Crystal	Symmetry	Case	Theory	Remark	Result
tetragonal Mg2Sc3Ag	P4/mmm, tetragonal	-	rSCAN	-	density of states within about 0.4 eV of the Fermi energy 0.942 states/eV per atom
triclinic AgCu19	P-1, triclinic	-	HSEsol	-	density of states within about 0.4 eV of the Fermi energy 0.222 states/eV per atom
Heusler TiCu2Al	-	Zr(Ti) defect, 1 in 8	WC	-	density of states within about 0.4 eV of the Fermi energy 0.449 states/eV per atom
tetragonal VPd8	I4/mmm, tetragonal	-	MS-B86bl	-	density of states within about 0.4 eV of the Fermi energy 1.016 states/eV per atom
tetragonal Y2Pd9Te	P4/mmm, tetragonal	Bi(Y) defect, 1 in 4	PBEsol	-	density of states within about 0.4 eV of the Fermi energy 0.503 states/eV per atom
tetragonal Al	I4/mmm, tetragonal	-	LDA	-	density of states within about 0.4 eV of the Fermi energy 0.395 states/eV per atom
cubic MnPd7	Fm-3m, cubic	-	HSE12	not the ground state	density of states within about 0.4 eV of the Fermi energy 0.390 states/eV per atom; degree of spin polarisation around EF -68.04 %; largest atomic spin magnetic moment 4.516 Bohr magnetons
Si6C5Ge	P-4m2	-	r2SCAN	-	density of states within about 0.4 eV of the Fermi energy 0.114 states/eV per atom